With r2SCAN meta-GGA, we obtain for a neutral palladium interstitial in NiPdSi<sub>4</sub> (space group R-3m, rhombohedral) (calculated in a cell of 24 atoms) a near-Fermi-level density of states (DOS, window half-width ≈ 0.4 eV) of 0.312 states/eV per atom.